Computed values

At the r²SCAN level, Lu3ScCS3 (space group Amm2) shows a mean atomic volume of 18.1 Å³ per atom.
At the SCAN+rVV10 level, tetragonal Ga<sub>2</sub>Se<sub>2</sub>Te (space group I4<sub>1</sub>md) shows a calculated largest gap near E<sub>F</sub> of 2.043 eV and a calculated ε(lowest unoccupied) − ε(highest occupied) of 2.043 eV.
According to GGA-PBEsol, the (010) surface of monoclinic CuSr<sub>2</sub> (space group C2/m) (slab thickness = 4.3 Å) has a WF of 2.60 eV.
At the DFT-LDA level, the (110) surface of tetragonal Ag<sub>2</sub>YBa (space group P4/mmm) (slab thickness = 5.3 Å) shows a density of states within about 0.2 eV of the Fermi energy of 1.029 states/eV per atom.
According to GGA-PBEsol, a neutral missing Pt atom (v<sub>Pt</sub>) (site 3 of 4) in tetragonal Pt<sub>9</sub>MnZr<sub>2</sub> (space group P4/mmm) (24-atom host supercell) has a density of states within about 0.4 eV of the Fermi energy of 0.541 states/eV per atom, a spin polarization near E<sub>F</sub> of 21.02 %, a net spin magnetisation per cell of 8.955 μ_B and a maximum atom-resolved spin moment of 3.981 μ_B.
According to r²SCAN, a neutral Nb vacancy in Ta3NbP4 (space group Imm2) (32-atom cell) has a density of states within about 0.4 eV of the Fermi energy of 0.330 states/eV per atom.
According to GGA-PBEsol, tetragonal Pt<sub>4</sub>Mo (space group I4/m) has a mean atomic volume of 14.9 Å³ per atom.
At the GGA-PBEsol level, monoclinic GaNi<sub>6</sub>Fe<sub>5</sub> (space group C2/m) shows a net spin moment of 1.29 μ_B/atom.